Simulation summary

* Co1 Mn3 O8 in R-3m: r²SCAN+U+rVV10 nearest neighbours (Co–O) 1.89 Å, nearest neighbours (Mn–O) 1.90 Å
* Al2 La3 Pd4 in C2/m: DFT-r2SCAN mean Bader basin volume (La) 23.4 Å³, mean Bader basin volume (Pd) 25.7 Å³, mean Bader basin volume (Al) 14.5 Å³
* Ag3 La4 Pt1 in Pmm2: DFT-r2SCAN nearest neighbours (La–Pt) 2.98 Å, nearest neighbours (Ag–Ag) 3.00 Å, nearest neighbours (Pt–Ag) 3.08 Å, nearest neighbours (La–Ag) 3.17 Å
* In1 Ni2 Zr2 in P4/mbm: DFT-r2SCAN electrons per atom (filled shells, In 5p) 2.5, band centre from the Fermi level (filled shells, In 5p) -2.80 eV
* I6 In2 Mn1 Pb1 in R3: r²SCAN+U+rVV10 volume 40.6 Å³ per atom
* Mg1 S3 Zr1 in P2_1/m: DFT-HSE06 calculated band gap 1.89 eV
* ordered W0.25Mo0.75Se0.5S1.5 in P-6m2: r²SCAN+rVV10 shifted to the HSE06 gap refractive index at long wavelengths 3.49, electronic permittivity 12.2, refractive index at 589 nm 4.48, birefringence at long wavelengths 0.775, birefringence at 589 nm 1.754, onset of direct absorption at 1 per μm 1.97 eV
* F7 Pa1 Rb2 in C2/c: DFT-r2SCAN bulk over shear modulus 2.83, longitudinal sound speed 3.27 km/s, transverse sound speed 1.60 km/s, mean sound speed 1.80 km/s, Debye temperature 210 K, minimum lattice thermal conductivity 0.55 W/(m K)
* Al3 Au1 La2 in P6_3/mmc: DFT-r2SCAN states at the Fermi level 0.42 per eV per atom
* Sc5Mg4Hf in P4/mmm: DFT-r2SCAN shear modulus 30.3 GPa, Young's modulus 76.8 GPa, Poisson ratio 0.27, density 3.55 g/cm³, hydrostatic bulk modulus 54.8 GPa, universal anisotropy index 3.6
* P4 S6 in P2_1/m: DFT-HSE06 calculated band gap 2.87 eV
* F8 K1 Li2 Sn1 in P-1: DFT-r2SCAN net moment 0.08 μB per atom